First-principles data

## Ce2Co2Ge2C in C2/m
r2SCAN results
largest atomic moment: 0.78 μB
magnetisation: 0.00 T
size of the spin polarisation at Fermi level: 0.00 %

## TbMn4Si2 in Cmmm
r2SCAN results
remark: 4f moments left out
largest atomic moment: 3.45 μB
magnetisation: 0.00 T
size of the spin polarisation at Fermi level: 0.00 %